Compound  Space group  System  Theory  Remark  Result  experimental value
GeC<sub>3</sub>  #44  (100) surface, 4.2 Å film  PBEsol  -  nearest-neighbor distance averaged over all atoms 1.564 Å; vertical distance between the film's topmost and bottommost nuclei 3.166 Å; minimum atomic pair distance r<sub>min</sub> 1.357 Å  -
CuIn2PS2  I-4m2  -  PBEsol  -  theoretical bandgap 0.00 eV  -
Al<sub>2</sub>GaIn<sub>3</sub>N<sub>6</sub>  #8  -  r²SCAN  -  theoretical bandgap 1.31 eV  -
VTa<sub>2</sub>O<sub>6</sub>  #136  Rh substituting for vanadium (Rh<sub>V</sub>), 1 in 4  PBEsol  not the ground state; doubtful  substitutional energy 3.57 eV  -
W<sub>2</sub>MoS<sub>6</sub>  #8  two-dimensional crystal, 1 layer  PBE+D3(BJ)  -  electron affinity 3.95 eV  -
GeSiO<sub>4</sub>  #14  (010) surface, 8.6 Å film  vdW-DF-cx  -  electron affinity 5.51 eV  -
HgZn<sub>2</sub>Mg<sub>3</sub>O<sub>6</sub>  #5  (100) surface, 14.7 Å film  PBE+U+D3(BJ)  -  surface energy per unit area 1.33 J m⁻²  -
PbFCl-type BaFI  -  Te substituting for I (Te<sub>I</sub>), 1 in 8  PBE  -  total spin magnetic moment of the cell 1 μ_B; max. atomic spin moment m<sub>s</sub> 0.619 μ_B  -
Mo2SeTe3  P3m1  Sb substituting for Te (site 3 of 3), 1 in 12  LDA  doubtful: it includes the strain energy of another functional's geometry  substitutional energy 1.08 eV  -
Ru<sub>4</sub>GeSi<sub>3</sub>  #146  Bi substituting for Si (Bi<sub>Si</sub>), 1 in 12  PBE  doubtful: it includes the strain energy of another functional's geometry  substitutional energy 3.50 eV  -
keatite (SiO<sub>2</sub>)  -  (001) surface, 4.6 Å film  PBE0@PBE  -  electron affinity 3.90 eV  SiO2 (amorphous): electron affinity 0.9 eV (298 K)
Sb<sub>2</sub>STe<sub>2</sub>  #160  two-dimensional crystal, 1 layer  HSE03  doubtful  VBM depth below vacuum 4.98 eV  -